Calculated properties

trigonal ordered MoS0.25Se1.75 [P3m1, #156] (+1% (0001) biaxial strain, out-of-plane dimension fixed) was studied in PBE, where its harmonic mean of the directional hole effective masses equals 0.986 mₑ.
Within r2SCAN, orthorhombic MgCo2O4 (magnesium cobaltite) [Pmmn, #59] (remark: doubtful) is found to have a harmonic mean of the directional hole effective masses of 3.488 mₑ.
Within LDA (VWN), trigonal Ge2S5Sc2 [P-3m1, #164] is found to have a harmonic mean of the directional hole effective masses of 0.605 mₑ.
GeSi11 [P-4m2] (+2.4% biaxial strain in the (001) plane) was studied in revPBE (remark: doubtful: the gap is so narrow that the bands may be inverted), where its harmonic mean of the directional hole effective masses equals 0.191 mₑ.
Within PBE, trigonal AlGaInP3 [P3m1, #156] (shear strain of +2.4% between the [1-100] and [0001] directions) is found to have a harmonic mean of the directional hole effective masses of 0.243 mₑ, a strain-induced change in total energy of 1.489 meV per atom and a σ_shear of 0.884 GPa.
Within SCAN, trigonal In5N6Sc [P31m, #157] (cell parameters taken from In5AlN6) is found to have a harmonic mean of the directional hole effective masses of 0.422 mₑ.
rutile-type magnesium difluoride (uniaxial strain ε = +0.8% along [110]) was studied in r2SCAN, where its harmonic mean of the directional hole effective masses equals 3.106 mₑ.
orthorhombic Ba2O9SrZr3 [Pmm2, #25] was studied in r2SCAN (remark: doubtful), where its harmonic mean of the directional hole effective masses equals 1.378 mₑ.
SrGa2TiO6 [R32] (on the lattice of SrAl2TiO6) was studied in r2SCAN (remark: doubtful), where its harmonic mean of the directional hole effective masses equals 1.738 mₑ.
trigonal ordered Mg0.5Zn0.5Se [P3m1, #156] was studied in optB88-vdW, where its harmonic mean of the directional hole effective masses equals 0.451 mₑ.
Within rVV10, tetragonal Cl2F2K2Zn [I4/mmm, #139] is found to have a harmonic mean of the directional hole effective masses of 0.882 mₑ.
Within GLLB-SC, monoclinic PbSeSn2Te2 [P2_1/m, #11] (remark: doubtful) is found to have a harmonic mean of the directional hole effective masses of 0.088 mₑ.
Within PBE+D3(BJ), a freestanding sheet of Al4SSe2Te is found to have a harmonic mean of the directional hole effective masses of 0.254 mₑ.
rhombohedral CaGeS2 [R-3m, #166] was studied in PBE, where its harmonic mean of the directional hole effective masses equals 0.430 mₑ.
monoclinic ordered Ge0.2Si0.8C [Cm, #8] (pressurized to 12 GPa) was studied in PBE+D3(BJ), where its harmonic mean of the directional hole effective masses equals 0.486 mₑ.
Within r2SCAN, ScAlN2 [Pna21] is found to have a harmonic mean of the directional hole effective masses of 1.741 mₑ.